Calculated properties

B2GP-PLYP-D3(BJ)//ωB97X-D3(BJ) gives the gas-phase dissociative ionization e⁻ + P(NMe2)2 → P(NMe2) + NMe2⁺ + 2 e⁻ (remark: not checked against measurements; a ground state's spin is unsure; the ion is taken intact, though it has a lower isomer) a thermochemical threshold energy at 0 K of 11.58 eV.